Calculated properties

- trigonal PbCoRuO6 [No. 149], at 8 GPa: PET-OMat-S (machine-learned potential) (remark: without LO-TO splitting) top optical phonon 645 cm-1